[RPBE] W_Ru at the Σ3 (112)[1-10] STGB in CsCl-type RuAl, solute coverage of one atom per 0.87 nm² (remark: not checked against measurements): segregation energy at the most stable site, relative to a substitutional site in bulk RuAl (negative = favorable segregation) = -0.66 eV